[HSE06] Cs2Al2P2S in C2/m, under biaxial strain of +2% in the (001) plane, other dimensions fixed (remark: without LO-TO splitting): highest zone-center phonon = 421 cm-1